crystal, system, method, remark, effective correlation energy U [eV]
"O_i in a melt-quenched a-InGaZnO4 model, dT/dt = -270 K/ps during the quench", "at a site where it rests at charge 0 as a peroxide ion, with O bonded to In at 2.16 Å, In at 2.19 Å, Zn at 2.37 Å, and O bonded to Zn at 1.96 Å, Zn at 2.06 Å", HISS, "a learned potential made the glass; not checked against measurements, and a related check on crystals missed; a single hole may be bound too weakly; one site in one model; a lower form of another sort isn't counted", -1.23